DFT results

- Ba4CeMn3(PO4)8 (C2/m, no. 12): HSE06 hybrid DFT (remark: the magnetic order is undecided) largest atomic magnetic moment 2.60 Bohr magnetons, spontaneous magnetization 0.05 T, min(E_non-FM) − EFM -3 meV per magnetic atom
- Ti47CoGe48 (Pm, no. 6): r2SCAN meta-GGA (remark: the magnetic order is undecided) largest atomic magnetic moment 1.59 Bohr magnetons, spontaneous magnetization 0.02 T, unsigned degree of spin polarisation at EF 3 %
- PaFe2Ga2C (P4/mmm, no. 123): r2SCAN meta-GGA largest atomic magnetic moment 2.12 Bohr magnetons, spontaneous magnetization 0.61 T, unsigned degree of spin polarisation at EF 0.00 %, min(E_non-FM) − EFM 8 meV per magnetic atom
- Ag3AlO4 (P-43n, no. 218): r2SCAN meta-GGA (remark: the magnetic order is undecided) largest atomic magnetic moment 0.30 Bohr magnetons, spontaneous magnetization 0.23 T, unsigned degree of spin polarisation at EF 78 %, min(E_non-FM) − EFM 2 meV per magnetic atom